formula & system & theory & remark & result \\
\hline
zinc-blende BN & C_B–Mg_B pair, charge -2, atom: N with 1 C at 1.41 Å, 2 B at 1.50 to 1.52 Å and 1 Mg at 1.82 Å, 1.4 Å from the defect & PBEsol ΔSCF on r²SCAN geometries & such values missed their lab check & N 1s core-level shift (CLS) referenced to the ideal bulk crystal -1.67 eV \\
bare Al(111) slab & N atom (in C6H14N; bonded to 2 C, and to Al of the surface) of the adsorbed product of the step SiH3(NiPr2) → SiH3* + NiPr2*, coverage 0.91 × 10¹⁴ cm⁻² & PBEsol ΔSCF on r²SCAN+rVV10 geometries & not checked against measurements; the product may have lower forms & vacuum-referenced N 1s BE shift (adsorbate-free substrate's work function added) from the gas-phase SiH3(NiPr2) value for N with bonds to 2 C and Si -2.44 eV \\
Si3N4/GaN system (polar GaN orientations) & N atom (bonded to 1 Si at 1.94 Å and 3 Ga at 1.98 to 2.12 Å; 1.9 Å from the defect's centre; 0.6 Å into the GaN from the interface at the N face (000-1) of GaN) at a Si dangling bond (backed by three N) (charge +1; 0.6 Å into the amorphous Si3N4 from the interface at the N face (000-1) of GaN) in a stack & PBEsol ΔSCF on HSE06 geometries & atoms' shifts narrowly missed their lab check; one small model of the interface & N 1s BE shift (reference: mean line position inside defect-free GaN) 0.84 eV; initial-state N 1s CLS vs. the mean line of the defect-free GaN interior 0.95 eV; final-state shift ΔE_fin(N 1s) relative to the defect-free GaN interior mean -0.11 eV \\
symmetrically dimerized bare diamond(100)(2×1) surface & N atom (bonded to 2 C) of intact adsorbed pyridine, coverage 0.99 × 10¹⁴ cm⁻² & r²SCAN ΔSCF on r²SCAN+rVV10 geometries & not checked against measurements; less sure, as electrons probably drifted into a level that the hole pulls down & N 1s binding energy shift referenced to N bonded to 2 C in gaseous C5H5N -0.81 eV; final-state (screening) part of the N 1s shift (relative to N bonded to 2 C in gaseous pyridine) -1.57 eV \\
α-cristobalite SiO2(101) slab with single (Q3) silanols at a coverage of 4.9 nm⁻² & N atom (in CH6AlN2; bonded to H, N and Al; accepting an H bond from O) of the adsorbed product of the step O-AlMe2* + N2H4 → O-AlMe(NHNH2)* + CH4 (earlier: AlMe3 monomer binds at O-H and loses Me as CH4), coverage 0.61 × 10¹⁴ cm⁻² & r²SCAN ΔSCF on r²SCAN+rVV10 geometries & not checked against measurements; the product may have lower forms & ΔE_B(N 1s) relative to N coordinated by 2 H and one N in N2H4 gas -0.91 eV; ΔBE_initial-state(N 1s) vs. N bonded to 2 H and N in N2H4(g) 0.73 eV; core-hole screening contribution to the N 1s binding energy shift with respect to N bound to 2 H and another N in gaseous N2H4 -1.64 eV \\
bare Ta(110) slab & N atom (bonded to 5 Ta of the surface) of adsorbed atomic N, coverage 0.81 × 10¹⁴ cm⁻² & PBEsol ΔSCF on r²SCAN+rVV10 geometries & not checked against measurements & XPS chemical shift of N 1s vs. N bonded to 3 H in NH3(g) (adsorbate-free surface work function added) -3.23 eV \\
bare Ti(0001) slab & N atom (in NH2; bonded to 2 H, and to 3 Ti of the surface) of the adsorbed product of the step NH3 → NH2* + H* (NH3 dissociates at a bond to H), coverage 0.84 × 10¹⁴ cm⁻² & r²SCAN ΔSCF on r²SCAN+rVV10 geometries & not checked against measurements; the product may have lower forms & XPS chemical shift of N 1s vs. N bonded to 3 H in NH3(g) (adsorbate-free surface work function added) -2.47 eV; initial-state N 1s binding energy shift (vs. N bound to 3 H in gaseous NH3, work function of the adsorbate-free surface added) 1.97 eV; final-state (FS) term of the N 1s CLS (ref. N bound to 3 H in NH3 gas, adsorbate-free surface WF added) -4.44 eV \\
bare Cu(111) & N atom (bonded to 2 C and Zr, and to Cu of the surface; one of 2 alike) of intact adsorbed Zr(NMe2)4, coverage 0.67 per nm² & PBEsol ΔSCF on r²SCAN+rVV10 geometries & not checked against measurements & N 1s XPS chemical shift vs. N bonded to 2 C and Zr in gas-phase Zr[N(CH3)2]4 (adsorbate-free surface work function added) 0.26 eV \\
SiO2 on the polar faces of GaN & N atom (bonded to 1 Si at 1.77 Å and 3 Ga at 1.94 to 2.00 Å; bonded to the added Si; 1.5 Å into the GaN from the interface at the Ga face (0001) of GaN) at a Ga dangling bond (backed by three N) with Si in place of the Ga (charge +1; spin moment 1 μB; 0.8 Å into the GaN from the interface at the Ga face (0001) of GaN) in a stack & r²SCAN ΔSCF on HSE06 geometries & atoms' shifts narrowly missed their lab check; one small model of the interface; the mean of any spin-split line & N 1s BE shift (reference: mean line position inside defect-free GaN) 0.64 eV \\
pristine C54 TiSi2(001) & N atom (in C4H10N; bonded to 2 C, and to Si and Ti of the surface) of reacted Ta(NtBu)(NEt2)3 (split into C12H29N3Ta (on Si and Ti) and C4H10N (on Si and Ti)), coverage 0.64 × 10¹⁴ cm⁻² & RPBE ΔSCF on r²SCAN+rVV10 geometries & not checked against measurements; the thin slab distorts; the surface is metastable, as it has a lower form; other products may be lower & core-level N 1s binding-energy shift (relative to N bonded to 2 C and Ta in gaseous Ta(NtBu)(NEt2)3, after adding the adsorbate-free surface's work function) -0.48 eV \\
hydroxylated (010) face of beta-Ga2O3 bearing 5.8 terminal and 5.8 bridging OH groups per square nanometer & N atom (in C11H25HfN3; bonded to 2 C and Hf) of reacted HfCp(NMe2)3 (turned into C11H25HfN3 (with H2 from the slab, on O)), coverage 0.73 × 10¹⁴ cm⁻² & r²SCAN ΔSCF on r²SCAN+rVV10 geometries & not checked against measurements; other products may be lower & core-level N 1s binding-energy shift relative to N bonded to 2 C and Hf in gaseous HfCp(NMe2)3, a mean over 3 such atoms 0.18 eV; ΔBE_initial(N 1s) vs. N bonded to 2 C and Hf in gas-phase HfCp(NMe2)3, 3-atom mean 0.95 eV; core-hole screening contribution to the nitrogen 1s shift relative to N bonded to 2 C and Hf in gaseous HfCp(NMe2)3, mean of 3 such atoms -0.77 eV \\
hydroxylated wurtzite ZnO(10-10), with 3.0 terminal OH, 3.0 bridging OH and 3.0 H2O per nm² & N atom (in C8H25HfN4; bonded to H, 2 C and Hf; donating an H bond to O) of reacted Hf(NMe2)4 (turned into C8H25HfN4 (with H from the slab, on O)), coverage 0.75 per nm² & r²SCAN ΔSCF on r²SCAN+rVV10 geometries & not checked against measurements; other products may be lower & N 1s binding energy shift relative to N bonded to 2 C and one Hf in gas-phase TDMAH 1.15 eV; N 1s binding-energy shift excluding final-state relaxation (reference: N bonded to 2 C and Hf in the gas-phase Hf(NMe2)4 precursor) 1.50 eV; core-hole screening contribution to the N 1s core-level shift with respect to N bound to 2 C and Hf in gas-phase TDMAH -0.35 eV \\
rock-salt MgO & F_O–N_O pair, charge 0, atom: N with 6 Mg at 2.04 to 2.08 Å, part of the defect & PBEsol ΔSCF on r²SCAN geometries & such values missed their lab check & N 1s core-level binding energy shift relative to substitutional N on the O site in charge state -1 0.55 eV \\
bare (0001)-oriented β-Si3N4 surface & N atom (bonded to 2 C and Si, and to Si of the surface; one of 2 alike) of intact adsorbed SiMe2(NMe2)2, coverage 0.67 × 10¹⁴ cm⁻² & HSE06 ΔSCF on r²SCAN+rVV10 geometries & not checked against measurements; the surface is metastable, as it has a lower form; at best metastable, as a reacted form is lower & N 1s binding energy shift relative to N bonded to 2 C and one Si in gas-phase SiMe2(NMe2)2 2.15 eV \\
SiO2/Al0.25Ga0.75N system (polar Al0.25Ga0.75N orientations) & N atom (bonded to 1 Al at 1.83 Å and 3 Ga at 1.96 to 2.06 Å; 2.8 Å from the defect's centre; 1.2 Å into the Al0.25Ga0.75N from the interface at the metal face (0001) of Al0.25Ga0.75N) at a Ga dangling bond (backed by three N) with added F (charge 0; 0.2 Å into the Al0.25Ga0.75N from the interface at the metal face (0001) of Al0.25Ga0.75N) in a stack & r²SCAN ΔSCF on HSE06 geometries & atoms' shifts narrowly missed their lab check; one small model of the interface & N 1s BE shift (reference: mean line position inside defect-free Al0.25Ga0.75N) 0.47 eV \\
bare W(110) & N atom (bonded to 2 C and Si, and to W of the surface) of intact adsorbed SiMe3(NEt2), coverage 0.88 per nm² & RPBE ΔSCF on r²SCAN+rVV10 geometries & not checked against measurements & core-level N 1s binding-energy shift (relative to N bonded to 2 C and Si in gaseous SiMe3(NEt2), after adding the adsorbate-free surface's work function) 0.67 eV \\